{"compound": "ordered NaI0.25Cl0.75", "space_group": "P2/c", "method": "r2SCAN+rVV10", "nearest neighbours (Na–Cl) [Å]": 2.73, "nearest neighbours (Na–I) [Å]": 3.03}
{"compound": "Ba2CrTiSe6", "space_group": "P-3m1", "method": "r2SCAN+rVV10", "nearest neighbours (Cr–Se) [Å]": 2.52, "nearest neighbours (Ti–Se) [Å]": 2.54, "nearest neighbours (Ba–Se) [Å]": 3.48}
{"compound": "Sc2Mg2Cu3", "space_group": "R-3m", "method": "r2SCAN", "nearest neighbours (Mg–Cu) [Å]": 2.60, "nearest neighbours (Sc–Cu) [Å]": 2.63}
{"compound": "ZrNb2Ga2", "space_group": "P4/mbm", "method": "r2SCAN", "nearest neighbours (Ga–Ga) [Å]": 2.48, "nearest neighbours (Nb–Ga) [Å]": 2.68, "nearest neighbours (Zr–Ga) [Å]": 2.81}
{"compound": "NbMoS4", "space_group": "Pm", "method": "r2SCAN+rVV10", "nearest neighbours (Mo–S) [Å]": 2.41, "nearest neighbours (Nb–S) [Å]": 2.45}
{"compound": "Ca2Mg3Ga2", "space_group": "C2/m", "method": "r2SCAN", "nearest neighbours (Ga–Ga) [Å]": 2.69, "nearest neighbours (Mg–Ga) [Å]": 2.78, "nearest neighbours (Ca–Ga) [Å]": 3.14}
{"compound": "Cs3SrNi2F9", "space_group": "P-3m1", "method": "r2SCAN+U", "nearest neighbours (Ni–F) [Å]": 2.01, "nearest neighbours (Sr–F) [Å]": 2.40, "nearest neighbours (Cs–F) [Å]": 3.03}
{"compound": "WNi3Rh", "space_group": "P2_1/m", "method": "r2SCAN", "nearest neighbours (Ni–Ni) [Å]": 2.49, "nearest neighbours (W–Ni) [Å]": 2.49, "nearest neighbours (W–Rh) [Å]": 2.57}